Simulation summary

Ba₂Ta₅Nb₃O₁₂ (Fmmm) / DFT-r2SCAN / mean distance from Ta to its 4 nearest neighbours 2.094 Å
LaAlTa2O8 (P2) / DFT-HSE06 / mean distance from Ta to its 4 nearest neighbours 1.930 Å